{"compound": "Ca4SnSiO8", "space_group": "Cmmm", "method": "HSE06+BSE", "BSE refractive index at 589 nm": 1.981}
{"compound": "ZnHg5STe5", "space_group": "P3m1", "method": "r2SCAN-L", "formation energy per atom [eV atom⁻¹]": -0.2}
{"compound": "AgNi6Rh", "space_group": "P4/mmm", "method": "PET-OMat-S (machine-learned potential)", "softest optical mode frequency at q = 0 (negative if unstable) [cm^-1]": 114.8}
{"compound": "Hf3TiS4Se4", "space_group": "P-3m1", "system": "+1% biaxial strain in the (0001) plane", "method": "rev-vdW-DF2", "atomic volume [Å3/atom]": 23}
{"compound": "BiCaSeS", "space_group": "R3m", "method": "PBEsol", "N(E) within ~0.2 eV of E_F [states/eV per atom]": 0.562, "mean magnitude of the group velocity on the Fermi surface [10⁵ m/s]": 4.244}
{"compound": "wilkmanite (Ni3Se4)", "space_group": "C2/m", "method": "r2SCAN+rVV10", "N(E) within ~0.2 eV of E_F [states/eV per atom]": 0.553}
{"compound": "Ti5HfC4", "space_group": "P3m1", "system": "at 4 GPa", "method": "OFR2", "atomic volume [Å3/atom]": 12}
{"compound": "NbY3O7", "space_group": "Cmcm", "method": "vdW-DF3-opt2", "calculated bandgap energy [eV]": 3.0}